Calculated properties

IrZr2P (P21/m) was studied in r2SCAN meta-GGA, where its permittivity at 633 nm (ε1) equals 4.2 and its permittivity at 633 nm (ε2) equals 18. Within r2SCAN meta-GGA, Zn6PdBa (P4/mmm) is found to have a mean Bader basin volume (Ba) of 26.5 Å³, a mean Bader basin volume (Pd) of 20.9 Å³ and a mean Bader basin volume (Zn) of 18.6 Å³. Al2HfSc9 (P4/mmm) was studied in r2SCAN meta-GGA, where its electrons per atom (filled shells, Sc 3d) equals 1.9, its band centre from the Fermi level (filled shells, Sc 3d) equals -0.99 eV, its electrons per atom (filled shells, Hf 5d) equals 3.2, its band centre from the Fermi level (filled shells, Hf 5d) equals -0.90 eV, its electrons per atom (filled shells, Al 3p) equals 2.8 and its band centre from the Fermi level (filled shells, Al 3p) equals -1.80 eV. InBiRb2Te4 (I-42m) was studied in r²SCAN+rVV10, where its nearest neighbours (In–Te) equals 2.84 Å, its nearest neighbours (Bi–Te) equals 3.04 Å and its nearest neighbours (Rb–Te) equals 3.69 Å. Within r²SCAN+U, SnCrLi4O6 (C2) is found to have a hole mass (at 6° from the normal to the bc plane) of 1.9 m_e, a hole mass (at 6° from c) of 3.4 m_e and a hole mass (along b) of 16 m_e. Within r2SCAN meta-GGA, HfPt7 (I4/mmm) is found to have a states at the Fermi level of 0.91 per eV per atom. RhNi2Ta2 (P4/mbm) was studied in r2SCAN meta-GGA, where its mean interband ε2 from 800 to 2500 nm equals 35. Nb3Bi4LiO14 (C2/c) was studied in r2SCAN meta-GGA, where its electrons per atom (filled shells, O 2p) equals 4.9 and its band centre from the valence band top (filled shells, O 2p) equals -2.56 eV. Within r2SCAN meta-GGA, AuCu4Sc (F-43m) is found to have a reflectance (450 nm) of 55 %, a reflectance (550 nm) of 54 %, a reflectance (633 nm) of 57 % and a reflectance (650 nm) of 57 %. ZrCo2GaAl4 (I4/mmm) was studied in r2SCAN meta-GGA, where its interband ε2 (3 eV) equals 16 and its interband ε2 (5 eV) equals 11. Sn4AgCu3Sr2 (P-4m2) was studied in r2SCAN meta-GGA, where its states at the Fermi level equals 0.38 per eV per atom. C17H17N3OS (P-1) was studied in r²SCAN+rVV10, where its mean Bader charge (C) equals 0.18 e, its mean Bader charge (H) equals 0.07 e, its mean Bader charge (O) equals -1.25 e, its mean Bader charge (N) equals -1.02 e and its mean Bader charge (S) equals 0.21 e. Ga4Co4La3 (I-43m) was studied in r2SCAN meta-GGA, where its shear modulus equals 42.0 GPa, its Young's modulus equals 107 GPa, its Poisson ratio equals 0.27, its density equals 7.35 g/cm³, its hydrostatic bulk modulus equals 78.7 GPa and its universal anisotropy index equals 0.00. GaCa2Si3 (Fmmm) was studied in r2SCAN meta-GGA, where its interband ε2 (0.5 eV) equals 22, its interband ε2 (0.75 eV) equals 24, its interband ε2 (1 eV) equals 42, its interband ε2 (1.25 eV) equals 21, its interband ε2 (1.5 eV) equals 10 and its interband ε2 (2 eV) equals 5.1. Within r2SCAN meta-GGA, Li2BH6N (R-3) is found to have a quadrupole coupling size (N) of 3.59 MHz and a highest NQR line (N) of 3.45 MHz. V4SrNa2O12 (P4/nbm) was studied in r2SCAN meta-GGA, where its electron density of states mass equals 27 m_e, its effective density of conduction states at 300 K equals 3.6e+21 per cm³, its distance to the next conduction band equals 0.00 eV, its hole mass equals 4.8 m_e, its hole density of states mass equals 5.1 m_e and its effective density of valence states at 300 K equals 2.9e+20 per cm³.